Compound; Space group; System; Method; Shortest Cd–Cd distance [Å]
Cd2Al10Ag3Au9Sr6; P1, No. 1; intermediate pair configuration; r²SCAN; 4.488